DFT results

At the PBEsol on HSE06 geometries level, B on Si's site next to Cl on C's site in 4H-SiC (P63mc) (4H polytype, charge +1, spin 1/2, on the hexagonal site of C and the quasi-cubic site of Si, about C1 symmetry, nucleus: Cl with 3 Si at 2.20 to 2.48 Å and 1 B at 2.36 Å, part of the defect, 2.48 Å from the atom with the most spin) shows a Voronoi atomic spin population ρ of 0.020 electrons. At the r2SCAN on HSE06 geometries level, Zr on Hf's site next to Zr on Hf's site in HfO2 (Pca21) (charge -1, spin 1/2, about C1 symmetry, nucleus: Zr with 7 O at 2.08 to 2.40 Å, part of the defect, 3.23 Å from the atom with the most spin) (remark: the electron may be partly the host's own) shows a Voronoi atomic spin population ρ of 0.280 electrons. According to r2SCAN on HSE06 geometries, the complex formed by oxygen-site fluorine and aluminum-site hafnium in α-Al2O3 (R-3c) (charge +1, spin 1/2, about C1 symmetry, nucleus: Hf with 5 O at 1.99 to 2.12 Å and 1 F at 2.10 Å, part of the defect and with the most spin) has a Voronoi atomic spin population ρ of 0.523 electrons. At the PBEsol on HSE06 geometries level, Pt on Ga's site in wurtzite GaN (P63mc) (charge -1, spin 1, about C3v symmetry, nucleus: Ga with 4 N at 1.93 to 1.95 Å, 6.38 Å from the atom with the most spin, mean of 6 alike) shows a Voronoi atomic spin population ρ of 0.002 electrons. According to PBEsol on HSE06 geometries, silicon-site yttrium in zincblende Si0.5Ge0.5 (an ordered alloy, charge 0, spin 1/2, about Cs symmetry, nucleus: Ge with 4 Si at 2.39 to 2.42 Å, 3.19 Å from the atom with the most spin, mean of 2 alike) (remark: sensitive to the k-mesh) has a Voronoi atomic spin population ρ of 0.013 electrons. According to DFT-HSE06, the complex formed by aluminum-site silicon and aluminum-site titanium in wurtzite AlN (P63mc) (charge -1, spin 3/2, about C1 symmetry, nucleus: Ti with 4 N at 2.07 to 2.24 Å, part of the defect and with the most spin) has a Voronoi atomic spin population ρ of 1.866 electrons, a Ns↑ − Ns↓ in the atom's PAW sphere of 0.020 electrons, an integrated p spin density inside the atomic PAW sphere of 0.038 electrons and an integrated d spin density inside the atomic PAW sphere of 1.557 electrons. At the DFT-HSE06 level, the complex formed by oxygen-site fluorine and zirconium-site yttrium in ordered Hf0.5Zr0.5O2 (Pc) (polar orthorhombic phase, Hf and Zr in alternate (001) planes, charge -1, spin 1/2, on the O site with 1 Hf and 2 Zr at a mean 2.11 Å, about C1 symmetry, nucleus: Zr with 7 O at 2.07 to 2.22 Å, 3.33 Å from the atom with the most spin) (remark: this charge is never the stable one) shows a Voronoi atomic spin population ρ of 0.089 electrons, a Ns↑ − Ns↓ in the atom's PAW sphere of 0.007 electrons and an integrated d spin density inside the atomic PAW sphere of 0.064 electrons. At the DD-PBE0 on HSE06 geometries level, the complex formed by magnesium-site lithium and magnesium-site lithium in MgO (Fm-3m) (charge -1, spin 1/2, about C2v symmetry, nucleus: Mg with 6 O at 2.04 to 2.13 Å, 2.1 Å from the atom with the most spin, mean of 2 alike) (remark: HSE06, which gave the structure, may spread the hole too far) shows a Voronoi atomic spin population ρ of 0.001 electrons.